Simulation summary

Within one-shot HSE06 on r2SCAN+rVV10 orbitals and geometries, a freestanding (010)-oriented nonpolar Pbcn Hf0.5Zr0.5O2 thin film with a thickness of 2 cation layers (indexed on a 4.9 × 5.7 × 5.2 Å cell, Hf and Zr in alternate planes, bare) (remark: not checked against measurements; it may have no barrier to the lower form; only metastable; the k-mesh can miss a band edge) is found to have an electron affinity (from the bulk band edge, face with the higher vacuum level) of 0.07 eV and an electron affinity (from the bulk band edge, face with the lower vacuum level) of -0.21 eV.
a substrate-free HfO2 film with a thickness of 4 cation layers, cut parallel to the (111) plane of the polar Pca21 crystal (polar axis c, with 1 × (F⁻ added on the positive face and O replaced by F on the negative face) per 45 Å² cell) was studied in HSE06 on r2SCAN+rVV10 geometries (remark: not checked against measurements; the k-mesh can miss a band edge), where its electron affinity (from the bulk band edge, polarization's positive face) equals 2.56 eV and its electron affinity (from the bulk band edge, polarization's negative face) equals 1.90 eV.
Within r2SCAN+rVV10, a substrate-free ZrO2 film with a thickness of 6 cation layers, cut parallel to the (010) plane of the polar Pca21 crystal (polar axis c, with 4 H2O taken up on each face per 27 Å² cell) (remark: not checked against measurements; some molecules are loosely bound and turn easily; sensitive to the arrangement of H; the k-mesh can miss a band edge) is found to have an electron affinity (from the bulk band edge, face with the higher vacuum level) of 3.36 eV and an electron affinity (from the bulk band edge, face with the lower vacuum level) of 1.90 eV.